Computed values

We ran r2SCAN+rVV10 on the band of the symmetric Si-C stretch of CH3 bonded to Si (mixed with the motion of the slab's own bonds; one mode per cell) at the reacting site after the step SiMe3(NMe2) → SiMe3* + NMe2* on bare α-quartz SiO2(0001), closed by siloxane bridges (1.4 nm² cell) (remark: such values missed their lab check in r2SCAN+rVV10; the product may have lower forms; less sure, as it couples to atoms that were held) and found that its harm. freq. is 606 1/cm and its harmonic band position after H → D exchange is 550 1/cm.